{"formula": "TlHBr2", "sg": "I4/mcm", "case": "+1.5% shear strain between [110] and [001]", "xc": "PET-OMat-S (machine-learned potential)", "strain energy per atom [meV per atom]": 0.100, "shear component of the stress tensor [GPa]": 0.072}